Relaxed structures from a DFT study of Au on Ga's site in InGaAs2 (P-4m2)

They can include metastable forms and reference structures, such as a clean host or a free molecule. Learned potentials proposed many of the starting structures, and made any amorphous part.

A periodic cell (As128AuGa63In64), relaxed in r2SCAN:
256
Lattice="-16.6121 0 11.8449 16.6121 0 11.8449 0 16.6121 -11.8449" pbc="T T T"
As -0.006 14.502 -10.239
As 2.076 16.492 -7.623
As -2.111 16.607 -7.528
In 0.015 16.605 -6
In 4.137 16.605 -6
In 0.002 8.288 -5.91
In -0.007 12.443 -5.923
In -4.173 16.603 -5.921
As 0.002 14.541 -4.355
As 4.15 14.541 -4.355
As 0.007 6.218 -4.298
As -4.156 10.38 -4.325
As -0.003 10.371 -4.319
As 4.155 10.371 -4.319
As -8.315 14.539 -4.312
As -4.161 14.528 -4.326
As 8.312 14.528 -4.326
Ga -6.23 10.383 -2.961
Ga -2.081 10.384 -2.963
Ga 2.076 10.382 -2.96
Ga -6.232 14.532 -2.959
Ga -2.073 14.541 -2.98
Ga 2.076 14.541 -2.987
Ga 6.225 14.541 -2.98
Ga 10.383 14.532 -2.959
Ga -2.071 6.226 -2.942
Ga 2.076 6.213 -2.917
Ga -10.389 14.539 -2.942
As -2.085 8.313 -1.596
As 2.076 8.311 -1.587
As -6.228 12.457 -1.597
As -2.074 12.467 -1.61
As 2.076 12.468 -1.611
As 6.225 12.467 -1.61
As -6.219 16.61 -1.603
As 10.371 16.61 -1.603
In -4.159 8.311 0.004
In -0.009 8.325 -0.001
In 4.161 8.325 -0.001
In 8.31 8.311 0.004
In -8.302 12.454 0.004
In -4.148 12.465 -0.004
In 0 12.474 -0.009
In 4.152 12.473 -0.009
In 8.299 12.465 -0.004
In 12.453 12.454 0.004
In -8.29 16.605 0
In 12.442 16.605 0.001
In -0.008 0.016 0.078
In -0.008 4.138 0.078
In 4.16 4.138 0.078
As -4.247 2.077 1.585
As -8.32 6.224 1.594
As -4.166 6.235 1.6
As 8.318 6.235 1.6
As -0.006 6.264 1.606
As 4.158 6.264 1.606
As -12.46 10.361 1.597
As -8.309 10.375 1.6
As -4.151 10.39 1.6
As -0.001 10.404 1.597
As 4.152 10.404 1.597
As 8.303 10.39 1.6
As 12.461 10.375 1.6
As -12.455 14.502 1.606
As -8.295 14.531 1.6
As -4.141 14.542 1.594
As 0.004 14.549 1.591
As 4.148 14.549 1.591
As 8.292 14.542 1.594
As 12.446 14.531 1.6
As -0.121 2.077 1.701
As 4.272 2.077 1.701
Ga -2.204 2.077 2.958
Au 2.076 2.076 2.961
Ga -6.244 6.227 2.959
Ga -2.087 6.24 2.961
Ga 6.239 6.24 2.961
Ga 2.076 6.357 2.965
Ga -10.386 10.369 2.964
Ga -6.23 10.383 2.961
Ga -2.074 10.397 2.963
Ga 2.076 10.444 2.96
Ga 6.226 10.397 2.964
Ga 10.382 10.383 2.961
Ga -14.536 14.409 2.965
Ga -10.373 14.525 2.961
Ga -6.216 14.539 2.959
Ga -2.067 14.546 2.961
Ga 6.219 14.546 2.961
Ga 10.368 14.539 2.959
Ga 14.525 14.525 2.961
Ga 2.076 14.563 2.961
As 2.076 4.273 4.222
As -6.252 4.153 4.326
As -2.111 4.158 4.316
As 6.263 4.158 4.316
As -10.389 8.293 4.329
As -6.237 8.304 4.323
As -2.082 8.318 4.323
As 6.234 8.318 4.323
As 10.389 8.304 4.323
As 2.076 8.399 4.338
As -14.536 12.366 4.338
As -10.378 12.447 4.323
As 14.53 12.447 4.323
As -6.223 12.461 4.323
As -2.071 12.472 4.329
As 2.076 12.502 4.332
As 6.223 12.472 4.329
As 10.375 12.461 4.323
As -10.349 16.607 4.316
In 0.015 4.161 5.845
In 4.137 4.161 5.845
In -8.321 0.001 5.932
In -12.465 4.145 5.942
In -8.321 4.152 5.932
In -4.173 4.162 5.924
In 8.325 4.162 5.924
In 12.473 4.152 5.932
In -12.463 8.288 5.935
In -8.312 8.3 5.927
In -4.159 8.311 5.918
In -0.007 8.323 5.922
In 4.159 8.323 5.922
In 8.311 8.311 5.918
In 12.464 8.3 5.927
In -12.453 12.443 5.922
In -8.302 12.454 5.918
In -4.148 12.465 5.927
In 0.002 12.477 5.935
In 4.15 12.477 5.935
In 8.3 12.465 5.927
In 12.453 12.454 5.918
In -8.288 16.603 5.924
As -8.316 2.077 7.534
As -4.159 2.077 7.51
As 0.014 2.077 7.45
As 4.138 2.077 7.45
As 8.311 2.077 7.51
As 12.468 2.077 7.534
As -12.467 6.218 7.547
As -8.315 6.226 7.533
As -4.16 6.237 7.519
As 0.002 6.224 7.49
As 4.15 6.224 7.49
As 8.312 6.237 7.519
As 12.466 6.226 7.533
As -8.304 10.38 7.52
As -4.156 10.385 7.52
As -0.003 10.394 7.526
As 4.155 10.394 7.526
As 8.308 10.385 7.52
As -4.146 14.539 7.533
As 0.007 14.548 7.547
As 4.145 14.548 7.547
As -12.467 2.077 7.552
Ga -2.061 2.077 8.84
Ga 2.076 2.077 8.834
Ga 6.212 2.077 8.84
Ga -14.536 2.077 8.934
Ga -10.388 2.077 8.91
Ga -6.229 2.077 8.882
Ga 10.381 2.077 8.882
Ga 14.54 2.077 8.91
Ga -10.389 6.226 8.903
Ga -6.232 6.233 8.886
Ga -2.073 6.224 8.864
Ga 2.076 6.225 8.858
Ga 6.225 6.224 8.864
Ga 10.383 6.233 8.886
Ga -10.379 10.384 8.882
Ga -6.23 10.383 8.884
Ga -2.081 10.381 8.882
Ga 2.076 10.383 8.885
Ga 6.233 10.381 8.882
Ga -2.071 14.539 8.903
Ga 2.076 14.552 8.928
As -2.065 0.008 10.22
As 2.076 0.008 10.216
As 6.217 0.008 10.22
As -2.065 4.145 10.22
As 2.076 4.146 10.216
As 6.217 4.145 10.22
As -6.219 4.155 10.242
As 10.371 4.155 10.242
As -10.376 8.313 10.249
As -6.228 8.309 10.248
As -2.074 8.298 10.235
As 2.076 8.297 10.234
As 6.225 8.298 10.235
As 10.38 8.309 10.248
As -6.233 12.457 10.248
As -2.085 12.452 10.249
As 6.236 12.452 10.249
As -10.389 0.003 10.278
As -14.536 4.139 10.318
As -10.389 4.15 10.278
As 14.541 4.15 10.278
As 2.076 12.454 10.258
In -4.136 0.003 11.832
In 0.007 0.006 11.826
In 4.145 0.006 11.826
In 8.287 0.003 11.832
In 0.007 4.148 11.826
In 4.145 4.148 11.826
In -8.29 4.16 11.845
In -4.136 4.15 11.832
In 8.287 4.15 11.832
In 12.442 4.16 11.845
In -4.148 8.301 11.841
In 0 8.292 11.836
In 4.152 8.292 11.836
In 8.299 8.301 11.841
In -0.009 12.44 11.843
In 4.161 12.44 11.843
In -12.452 0.016 11.923
As -8.214 2.077 13.43
As -4.11 2.077 13.435
As 0.013 2.077 13.433
As 4.139 2.077 13.433
As 8.262 2.077 13.435
As -4.141 6.224 13.439
As 0.004 6.216 13.436
As 4.148 6.216 13.436
As -0.001 10.361 13.441
Ga -10.256 2.077 14.803
Ga -6.169 2.077 14.808
Ga -2.05 2.077 14.807
Ga 2.076 2.077 14.806
Ga 6.201 2.077 14.807
Ga 10.321 2.077 14.808
Ga -6.216 6.227 14.804
Ga -2.067 6.22 14.806
Ga 2.076 6.202 14.806
Ga 6.219 6.22 14.806
Ga 2.076 10.322 14.804
Ga -2.074 10.369 14.808
As -6.209 0 16.171
As -2.064 0.005 16.177
As 2.076 0.013 16.18
As 6.215 0.005 16.177
As 10.36 0 16.171
As -2.064 4.149 16.177
As 2.076 4.14 16.18
As 6.215 4.148 16.177
As -6.209 4.153 16.171
As -2.071 8.293 16.174
As 2.076 8.263 16.177
In -4.139 0.001 17.777
In 0.005 0.008 17.787
In 4.147 0.008 17.787
In 0.005 4.145 17.787
As 0.007 2.077 19.396
As -2.072 0.003 22.123
As 2.076 0.015 22.163

A periodic cell (As128AuGa63In64, charge -1, net moment 1 μB), relaxed in r2SCAN:
256
Lattice="-16.6121 0 11.8449 16.6121 0 11.8449 0 16.6121 -11.8449" pbc="T T T"
As 0.003 14.521 -10.238
Ga -2.076 14.537 -8.883
As 2.076 16.514 -7.58
In 0.028 16.593 -5.978
In 4.124 16.593 -5.978
In 0.002 8.292 -5.911
In -0.002 12.45 -5.918
In -4.155 16.607 -5.929
As 0.005 6.221 -4.304
As -4.155 10.382 -4.325
As -0.003 10.373 -4.318
As 4.154 10.373 -4.318
As -8.306 14.534 -4.322
As -4.155 14.532 -4.326
As -0.005 14.536 -4.333
As 4.157 14.536 -4.333
As 8.307 14.532 -4.326
Ga -2.081 6.226 -2.954
Ga -6.23 10.383 -2.961
Ga -2.08 10.379 -2.959
Ga 2.076 10.375 -2.956
Ga 6.232 10.379 -2.959
Ga -10.38 14.539 -2.954
Ga -6.226 14.533 -2.963
Ga -2.074 14.532 -2.968
Ga 2.076 14.532 -2.977
Ga 6.226 14.532 -2.968
Ga 10.378 14.533 -2.963
Ga 2.076 6.209 -2.923
As -2.08 8.307 -1.596
As 2.076 8.305 -1.587
As -6.229 12.458 -1.597
As -2.079 12.459 -1.6
As 2.076 12.46 -1.603
As 6.231 12.459 -1.6
As -10.383 16.608 -1.589
As -6.221 16.61 -1.604
As 10.373 16.61 -1.604
In -8.308 8.306 0.002
In -4.155 8.306 0.004
In -0.006 8.307 0.007
In 4.158 8.307 0.007
In 8.307 8.306 0.004
In -12.454 12.458 0.007
In -8.305 12.46 0.004
In -4.152 12.46 0.002
In -0.001 12.465 -0.004
In 4.153 12.465 -0.004
In 8.304 12.459 0.001
In 12.457 12.46 0.004
In -0.02 0.028 0.056
In -0.02 4.125 0.056
In 4.172 4.125 0.056
As -4.232 2.077 1.588
As -8.315 6.225 1.595
As -4.158 6.229 1.599
As 0.003 6.244 1.607
As 4.149 6.244 1.607
As 8.31 6.229 1.599
As -12.461 10.371 1.598
As -8.309 10.381 1.602
As -4.152 10.385 1.602
As 0 10.395 1.598
As 4.152 10.395 1.598
As 8.304 10.384 1.602
As 12.461 10.381 1.602
As -12.463 14.521 1.607
As -8.302 14.536 1.599
As -4.145 14.541 1.595
As 0.003 14.546 1.593
As 4.149 14.545 1.593
As 8.297 14.54 1.595
As 12.454 14.536 1.599
As -0.098 2.076 1.658
As 4.25 2.076 1.658
Ga -2.162 2.077 2.933
Au 2.076 2.076 2.962
Ga -6.236 6.225 2.958
Ga -2.076 6.229 2.961
Ga 6.228 6.229 2.961
Ga 2.076 6.315 2.99
Ga -10.388 10.377 2.965
Ga -6.23 10.383 2.961
Ga -2.072 10.389 2.965
Ga 2.076 10.432 2.965
Ga 6.224 10.389 2.965
Ga 10.382 10.383 2.961
Ga -14.536 14.45 2.99
Ga -10.384 14.537 2.961
Ga -6.224 14.54 2.958
Ga -2.07 14.543 2.961
Ga 6.222 14.543 2.961
Ga 10.376 14.54 2.958
Ga 2.076 14.56 2.961
As -2.092 0.003 4.316
As -2.092 4.15 4.316
As 6.244 4.15 4.316
As -6.242 4.152 4.324
As 2.076 4.251 4.265
As -10.388 8.298 4.328
As -6.232 8.304 4.321
As -2.077 8.311 4.323
As 6.229 8.311 4.323
As 10.384 8.304 4.321
As 2.076 8.385 4.335
As -14.536 12.381 4.335
As -10.383 12.454 4.323
As -6.228 12.461 4.321
As -2.072 12.467 4.327
As 2.076 12.497 4.331
As 6.224 12.467 4.328
As 10.38 12.461 4.321
As 14.535 12.454 4.323
In -8.312 0 5.927
In -12.463 4.147 5.939
In -8.312 4.153 5.927
In -4.155 4.158 5.916
In 0.028 4.173 5.867
In 4.124 4.173 5.867
In 8.307 4.158 5.916
In 12.464 4.153 5.927
In -12.462 8.292 5.934
In -8.307 8.304 5.921
In -4.153 8.308 5.919
In -0.002 8.316 5.927
In 4.154 8.316 5.927
In 8.305 8.308 5.919
In 12.459 8.304 5.921
In -12.458 12.45 5.927
In -8.307 12.458 5.919
In -4.153 12.461 5.921
In 0.002 12.474 5.934
In 4.15 12.473 5.934
In 8.305 12.461 5.921
In 12.459 12.458 5.919
In -8.305 16.607 5.916
As -12.465 2.077 7.545
As -8.308 2.077 7.526
As -4.152 2.077 7.51
As 0.011 2.077 7.462
As 4.141 2.077 7.462
As 8.304 2.077 7.51
As 12.459 2.077 7.526
As -12.465 6.221 7.541
As -8.306 6.231 7.523
As -4.155 6.233 7.519
As -0.005 6.23 7.512
As 4.157 6.23 7.512
As 8.307 6.233 7.519
As 12.458 6.231 7.523
As -8.305 10.382 7.52
As -4.155 10.384 7.52
As -0.003 10.392 7.527
As 4.154 10.392 7.527
As 8.307 10.383 7.52
As -4.154 14.534 7.523
As 0.005 14.544 7.541
As 4.147 14.544 7.541
Ga -2.056 2.077 8.845
Ga 2.076 2.077 8.839
Ga 6.208 2.077 8.846
Ga -14.536 2.077 8.929
Ga -10.38 2.077 8.9
Ga -6.223 2.077 8.879
Ga 10.375 2.077 8.879
Ga 14.532 2.077 8.9
Ga -10.38 6.226 8.891
Ga -6.226 6.232 8.882
Ga -2.074 6.233 8.876
Ga 2.076 6.233 8.868
Ga 6.226 6.233 8.877
Ga 10.378 6.232 8.882
Ga -6.23 10.383 8.884
Ga -2.08 10.386 8.886
Ga 2.076 10.39 8.889
Ga 6.232 10.386 8.886
Ga -2.081 14.539 8.891
Ga 2.076 14.557 8.922
As -2.069 0.005 10.226
As 2.076 0.005 10.222
As 6.221 0.005 10.226
As -2.069 4.148 10.226
As 2.076 4.148 10.222
As 6.221 4.148 10.226
As -6.221 4.155 10.241
As 10.373 4.155 10.241
As -10.38 8.308 10.249
As -6.229 8.307 10.248
As -2.079 8.307 10.244
As 2.076 8.305 10.242
As 6.231 8.307 10.244
As 10.381 8.307 10.248
As -6.231 12.458 10.248
As -2.08 12.458 10.249
As 6.232 12.458 10.249
As -14.536 4.142 10.306
As -10.383 4.157 10.256
As 14.535 4.157 10.256
As 2.076 12.46 10.258
As -2.077 16.608 10.256
In -8.297 -0.001 11.841
In -4.139 0.002 11.834
In 0.005 0.003 11.828
In 4.146 0.003 11.828
In 8.291 0.002 11.834
In 12.449 -0.001 11.841
In 0.005 4.15 11.828
In 4.146 4.15 11.828
In -8.297 4.154 11.841
In -4.139 4.151 11.834
In 8.291 4.151 11.834
In 12.449 4.154 11.841
In -4.152 8.306 11.846
In -0.001 8.3 11.841
In 4.153 8.3 11.841
In -12.44 0.028 11.901
In -0.006 12.458 11.851
As -8.228 2.077 13.433
As -4.116 2.077 13.437
As 0.011 2.077 13.434
As 4.141 2.077 13.435
As 8.268 2.077 13.437
As -4.145 6.225 13.44
As 0.003 6.22 13.437
As 4.149 6.22 13.437
As 0 10.37 13.443
Ga -10.298 2.077 14.778
Ga -6.181 2.077 14.802
Ga -2.053 2.077 14.806
Ga 2.076 2.077 14.806
Ga 6.205 2.077 14.806
Ga 10.333 2.077 14.803
Ga -6.224 6.225 14.802
Ga -2.07 6.223 14.806
Ga 2.076 6.206 14.806
Ga 6.222 6.223 14.806
Ga 2.076 10.333 14.81
Ga -2.072 10.376 14.81
As -10.369 0.003 16.16
As -6.218 0.001 16.169
As -2.067 0.003 16.175
As 2.076 0.012 16.178
As 6.219 0.003 16.175
As 10.37 0.001 16.169
As -2.067 4.15 16.175
As 2.076 4.142 16.178
As 6.219 4.15 16.175
As -6.218 4.152 16.169
As -2.072 8.298 16.172
As 2.076 8.268 16.175
In -4.148 0 17.772
In 0.003 0.006 17.784
In 4.149 0.006 17.784
In 0.003 4.147 17.784
As 0.004 2.077 19.39
As 2.076 0.012 22.15
